Calculated properties

According to HSE06-D3(BJ)//r²SCAN+rVV10, the reaction CH3* → CH3(g) (desorption of a radical) at a surface As atom on InAs (001) (beta2(2x4) reconstruction, otherwise clean) (a neighbouring As bears nothing, the dimer is a top one, 2.96 nm² cell) (remark: not checked against measurements) has an E_desorption of 1.66 eV.